First-principles data

## gaseous NiCp(NO)
r²SCAN-D4//PBE0-D3(BJ) results
remark: the program warned about an electronic state
energy of the triplet relative to the broken-symmetry singlet: 136.4 kJ/mol

## MgO(100) (bare), band of the symmetric Si-C stretch of CH3 bonded to Si (mixed with the Si-C stretch of CH3 bonded to Mg and Si; one mode per cell) at the reacting site after the step SiMe3(NMe2) → SiMe3* + NMe2*, cell area 1.4 nm²
r²SCAN+rVV10 results
remark: not checked against measurements; the product may have lower forms
out-of-plane IR intensity per cell: 0.8 km/mol

## amorphous SiO2 surface model (OH coverage = 4.1 nm⁻²), band of the Si-O stretch of O bonded to Hf and Si (mixed with the C-C stretch of CH3 bonded to C; the higher in wavenumber of 2 such; 2 modes per cell) at the reacting site after the step O-H* + (O)2Hf(NEtMe)2* → (O)3Hf(NEtMe)* + HNEtMe (earlier: Hf(NEtMe)4 binds at O-H and loses NEtMe as HNEtMe, then the grafted group loses NEtMe as HNEtMe to another O-H), cell area 1.5 nm²
DFT-PBEsol results
remark: such values missed their lab check in r2SCAN+rVV10; one small patch, and a learned potential made the glass; the product may have lower forms
intensity-weighted harmonic frequency ΣI_iω_i/ΣI_i: 1053 1/cm

## α-TeO2 (P41212), P on O's site, with the pure elements as reservoirs
r²SCAN with HSE06 band edges results
remark: not checked against measurements
midgap formation energy: 2.18 eV
defect charge state q (E_F at midgap): 1 e

## Nb-doped Ta(110) (one substitutional Nb in the topmost layer)
r²SCAN+rVV10 on rescaled rev-vdW-DF2 geometries results
remark: the same calculation in rev-vdW-DF2 missed its lab check on pure metals
substitutional formation energy E_form (Nb supplied by solid niobium, Ta removed to solid tantalum): -0.22 eV
energy of segregation from the corresponding site 4.6 Å deep to this site (negative if favorable): -0.22 eV

## the reaction Rh(acac)(CO)2* → Rh(CO)2* + acac* on Rh(211) precovered with 1.7 acac per nm², 1.78 nm² cell, acac: acetylacetonate
rev-vdW-DF2 results
remark: this method missed its lab check on clean surfaces' barriers; it binds differently on the clean surface
change in transition-state energy from the clean surface, with both energies relative to the gas: 1.21 eV

## a single Pd adatom at an A step (with a square microfacet) of Cu(111)
transition-state theory on r²SCAN+rVV10 results
remark: this method missed its lab check on barriers; only a scale, as the barrier is under 3 kT
terrace hopping rate per path at 25 °C: 1.4e+11 s⁻¹
terrace hopping rate per path at 100 °C: 2.4e+11 s⁻¹
terrace hopping rate per path at 250 °C: 4.2e+11 s⁻¹
terrace hopping rate per path at 400 °C: 5.9e+11 s⁻¹

## bixbyite diindium trioxide, O_i-Zr_In associate, C1-symmetric defect with net charge -1
DFT-r2SCAN results
O–Zr bond length at the defect (80-site supercell, single k-point): 2.005 Å
total spin moment m_spin: 0 μB

## cubic InP (indium monophosphide) (F-43m), Cd_In substitutional defect at a 30° Shockley partial with In core, Burgers vector 1/6⟨112⟩, line along ⟨110⟩, glide plane (111), core structure: glide set, with its core atoms paired along the line, one defect per 16.7 Å of line
HSE06 on r²SCAN geometries results
remark: the same calculation in r2SCAN missed its lab check in Si; includes the potential of a charged line, which depends on the cell
binding energy to the dislocation, positive if they attract, Fermi level 65% of the way up the gap, charge +1 at the core and -1 in the bulk: 0.79 eV
segregation energy to the dislocation for charge state -1, sign chosen so that positive means attraction: 0.03 eV

## hexagonal NbSi2 (niobium disilicide) (P6222), bound H–vacancy pair, with the vacancy on the Nb site,, H coordination: 2 Si + 1 Nb, incl. E_f of the Nb vacancy, μ_H from H2(g), μ_Nb from elemental Nb
RPBE on rescaled r²SCAN geometries results
remark: not checked against measurements
solution energy without ZPE correction: 4.01 eV
solution energy E_sol with r²SCAN ZPE: 4.06 eV

## 4H-carborundum (P63mc), F_i-Be_Si associate, 4H host, defect of charge -1 at the Si site having 4 C atoms between 1.89 and 1.90 Å away
DFT-r2SCAN results
average Bader charge of 2 Si atoms 3.1 Å from the defect center: 2.75 e
Bader charge of one Si atom 3.2 Å from the defect center: 2.76 e
Bader charge of one Si atom 3.3 Å from the defect center: 2.75 e
Bader charge of one C atom 3.3 Å from the defect center: -2.71 e
Bader charge of one Si atom 3.4 Å from the defect center: 2.74 e

## oxygen-vacancy–hydrogen complex near the interface of o-HfO2(100) grown on a-SiO2, in orthorhombic HfO2, 0.7 Å from interface 1
DFT-HSE06 results
remark: one site in one model; shallow levels aren't counted; the passivant doesn't stay bonded at the defect; the defect moves or rebonds away from this site; its depth differs with its charge
most stable charge state for E_F at the valence band maximum of orthorhombic HfO2: 3 e
equilibrium defect charge state for E_F at the orthorhombic HfO2 CBM: -1 e